First-principles data

We ran r2SCAN+rVV10 on monoclinic SrSiN₂ [P2₁/c] and found that its E_form is -1.46 eV per atom.